compound; symmetry; system; functional; remark; result; experiment
trigonal TlGaPAs; No. 156; [0001] axis strained uniaxially by +1%; DFT-PBE; doubtful; density of states within about 0.2 eV of the Fermi level 0.042 states/eV per atom; -
hexagonal Zr2TiC; No. 194; -; DFT-PBEsol; -; density of states within about 0.2 eV of the Fermi level 0.626 states/eV per atom; -
hexagonal LaAgCu; No. 187; -; vdW-DF; -; "density of states within about 0.2 eV of the Fermi level 0.754 states/eV per atom; mean Fermi velocity 4.642 10⁵ m/s"; -
cubic perovskite BaMoO3; -; P = 4 GPa; DFT-PBEsol; -; density of states within about 0.2 eV of the Fermi level 0.355 states/eV per atom; -
monoclinic PtIr3GeSi3; No. 6; [010] axis strained uniaxially by +0.8%; WC; -; density of states within about 0.2 eV of the Fermi level 0.271 states/eV per atom; -
Si4GeC3; P-43m; -; DFT-r2SCAN; doubtful; density of states within about 0.2 eV of the Fermi level 0.091 states/eV per atom; -
MnP-type nickel monosilicide; -; P = 4 GPa; DFT-PBEsol; -; density of states within about 0.2 eV of the Fermi level 0.232 states/eV per atom; -
monoclinic TiSnS4; No. 10; P = 4 GPa; DFT-PBE; -; density of states within about 0.2 eV of the Fermi level 0.162 states/eV per atom; -
tetragonal Nb2S5; No. 139; P = 7.5 GPa; DFT-PBEsol; -; density of states within about 0.2 eV of the Fermi level 0.375 states/eV per atom; -
Au3In; Pmmn; -; LAK; -; density of states within about 0.2 eV of the Fermi level 0.286 states/eV per atom; -
Hf2CS MAX phase; No. 194; -; r2SCAN+rVV10; -; density of states within about 0.2 eV of the Fermi level 0.151 states/eV per atom; -
monoclinic PtAg2Cu3; No. 8; -; DFT-PBEsol; -; density of states within about 0.2 eV of the Fermi level 0.316 states/eV per atom; -
CoNiSi4; P4/mmm; -; DFT-PBE; -; density of states within about 0.2 eV of the Fermi level 0.179 states/eV per atom; -
tetragonal Ni2Cu; No. 139; -; LDA (VWN); -; "density of states within about 0.2 eV of the Fermi level 1.421 states/eV per atom; mean Fermi velocity 2.249 10⁵ m/s; spin polarisation near the Fermi level -68.05 %; largest spin moment on one atom 0.462 μB"; -
B2 AlNi; -; (111) plane strained biaxially by +4.5%, remaining dimensions unchanged; DFT-PBE; -; "density of states within about 0.2 eV of the Fermi level 0.459 states/eV per atom; mean Fermi velocity 6.896 10⁵ m/s; energy relative to the unstrained cell 52.75 meV/atom; mean in-plane stress, positive in tension 14.05 GPa"; -
TiSnSSe3; -; 2D sheet, +3% uniaxial strain along the shortest lattice vector; WC+SOC; -; density of states within about 0.2 eV of the Fermi level 0.264 states/eV per atom; -
LuPdIn; P-62m; -; DFT-PBE; -; density of states within about 0.2 eV of the Fermi level 0.628 states/eV per atom; -
TaTiSiGe; Pmm2; -; DFT-r2SCAN; -; density of states within about 0.2 eV of the Fermi level 0.438 states/eV per atom; -
Cu; Fm-3m; -; DFT-PBEsol; -; "density of states within about 0.2 eV of the Fermi level 0.296 states/eV per atom; mean Fermi velocity 10.98 10⁵ m/s; shear modulus (Hill average) 59.10 GPa; Young's modulus (Hill average) 158.3 GPa; Poisson's ratio (Hill average) 0.340; longitudinal speed of sound in a polycrystal 5.117 km/s"; shear modulus = 44 GPa (fcc), Young's modulus = 120 GPa (fcc), Poisson's ratio = 0.35 (fcc, 293 K), longitudinal speed of sound = 4.76 km/s (293 K, ultrasonic)
rhombohedral AuRuC2O6; No. 148; -; DFT (LDA); -; "density of states within about 0.2 eV of the Fermi level 0.527 states/eV per atom; spin polarisation near the Fermi level -61.42 %; largest spin moment on one atom 0.610 μB"; -
rocksalt tin monophosphide; No. 225; [001] axis strained uniaxially by -4.5%; PBE+D3(BJ); -; "density of states within about 0.2 eV of the Fermi level 0.331 states/eV per atom; uniaxial stress, positive in tension -10.69 GPa"; -
hexagonal MoHfTe4; No. 187; -; DFT (LDA); -; density of states within about 0.2 eV of the Fermi level 0.308 states/eV per atom; -
ZrSnSe4; Cmmm; -; DFT-r2SCAN; -; density of states within about 0.2 eV of the Fermi level 0.145 states/eV per atom; -
tetragonal CsV2P2; No. 139; using the CsMn2P2 cell parameters; MS2; -; density of states within about 0.2 eV of the Fermi level 0.897 states/eV per atom; -